Simulation summary

NbPd2 [I4/mmm], (110) surface, 4.7 Å film by optB88-vdW => N(E) within ~0.2 eV of EF 0.967 states/eV per atom
WNb2Si6 [#21] by LDA => formation energy per atom -0.56 eV atom⁻¹
AlCuPt, (110) thin film, thickness of about 8 Å, with substitution of the outermost Cu by Co by PBEsol+DMFT => largest long-lived d-shell local moment in the paramagnetic state 1.557 Bohr magnetons, max. d-shell μ_inst 1.807 Bohr magnetons, m*/m_band 2.703
Bi4TeSeS [P21/m] by r²SCAN+rVV10 (remark: doubtful: it includes the strain energy of another functional's geometry) => formation energy per atom -0.28 eV atom⁻¹
RuLi2Na2O4 [#12], Hg(Li) defect, on 1 of 6 sublattice sites by optPBE-vdW (remark: not the ground state) => net μ_spin per cell 6.952 Bohr magnetons, largest single-site spin moment (m_max) 1.593 Bohr magnetons
CuAuZr, (100) thin film, thickness of about 8 Å, with substitution of the outermost Au by Pt by HSE (remark: doubtful) => net spin moment 0.16 μ_B/atom
GaAg2BO4 [#82] by HSE03 => theoretical Eg 1.82 eV
V2RhPt3 [Pmm2], (110) surface, 4.4 Å film by r²SCAN => work function 5.04 eV
(010)-oriented GaCa2Si surface [#38], 13.2 Å slab by WC => N(E) within ~0.2 eV of EF 0.452 states/eV per atom
(010)-oriented In2Ca2SrGe surface [#63], 5.8 Å slab by rev-vdW-DF2 => theoretical Eg 0.00 eV
BaMgZn2Ga2 [P-3m1] by rev-vdW-DF2 => N(E) within ~0.2 eV of EF 0.414 states/eV per atom
(100)-oriented RhBaGe3 surface [#107], 9.0 Å slab by GGA-PBEsol => N(E) within ~0.2 eV of EF 0.627 states/eV per atom
ZnTiO3 [Cmc21], (010) surface, 20.5 Å film by GGA-PBEsol => E_vac − E_CBM 3.93 eV
Pb3GeSe4 [C2/m] by r²SCAN-L (remark: doubtful: it includes the strain energy of another functional's geometry) => formation energy per atom -0.39 eV atom⁻¹
Al3MnY3SiGe [#174] by MACE-MPA-0 (machine-learned potential) => transverse acoustic velocity vT in polycrystalline form 3.437 km s⁻¹, Debye temperature from elastic constants 419.8 K
InGa4AlSb6 [Cm], (010) surface, 19.6 Å film by MS0 => IP 4.67 eV
Sn2Pd6P [#157], As(Sn) defect, on 1 of 12 sublattice sites by r²SCAN+SOC (remark: doubtful: it includes the strain energy of another functional's geometry) => energy of substitution 0.74 eV
Sn5Ge7 [P3], In substituting for Sn (next to 1 Ge and 3 Sn), 1 in 15 by HSE12 => N(E) within ~0.4 eV of EF 0.106 states/eV per atom
(11-20)-oriented Al3Rh surface [#194], 10.6 Å slab by r²SCAN => work function 4.60 eV
HfSc14Mg [#123] by HSE => N(E) within ~0.4 eV of EF 1.204 states/eV per atom
HfS2 [R-3m] by WC => electron band mass 0.51 m₀
CuTeSeCl [P21/c], sheet, 2 layers by HSE06+D3 => theoretical Eg 2.07 eV
(010)-oriented Cu2Au4Ba3 surface [#12], 4.6 Å slab by HSE => theoretical Eg 0.00 eV
(100)-oriented AlIn2As2Sb surface [#119], 6.5 Å slab by HSE => theoretical Eg 0.53 eV